Simulation summary

According to r2SCAN, substitutional N on the O site near the a-SiO$_{2}$/a-InGaZnO$_{4}$ interface, model 2 (within non-crystalline InGaZnO$_{4}$, 1.5 Å from interface no. 1) (remark: one site in one model; a metastable level in HSE06; the glass itself may hold the carrier; a nearby site is lower; a lower state of another sort isn't counted; includes a wider rearrangement of the stack; an unsure charge correction; the same calculation in HSE06 missed its lab check) has a (+3/+2) charge transition level above the a-InGaZnO$_{4}$ VBM of 0.20 eV.